{"compound": "MoSiC2", "space_group": "R3m", "method": "PBEsol", "Debye temperature from elastic constants [K]": 632.5}
{"compound": "HfZrCO", "space_group": "P4/mmm", "method": "PBEsol", "Debye temperature from elastic constants [K]": 521.5}